{"formula": "C2 Fe1 Sc1(100)", "sg": "#129", "case": "6.6 Å thick layer", "xc": "PBEsol", "DOS near E_F (about ±0.2 eV) [states/eV per atom]": 0.643, "spin polarization ratio near the Fermi energy [%]": -48.91, "max. atomic spin moment m_s [μ_B]": 1.730}